{"compound": "orthorhombic Mo3VGe8", "space_group": "Immm", "method": "MS2", "mean density of states in a window of roughly ±0.4 eV centred on E_F [states/eV per atom]": 0.321}